Compound	Case	Method	Length of the Si-H bond being cleaved [Å]	Mayer bond index of the breaking Si···H bond	Length of the H-N bond being cleaved [Å]	Mayer bond index of the breaking H···N bond	d(Si–N) of the forming bond [Å]	Forming-bond Si-N Mayer BO
transition state of the gas-phase protolysis SiH3N(CH3)2 + (CH3)2NNH2 → SiH2(N(CH3)2)(NHN(CH3)2) + H2	reaction path with spin multiplicity 1	ωB97X-D3(BJ)	1.87	0.46	1.23	0.45	1.89	0.68